When Ti2Te3 (titanium telluride) (R-3, #148) is calculated with DFT (PBEsol), the volume is 23.8 A^3/atom.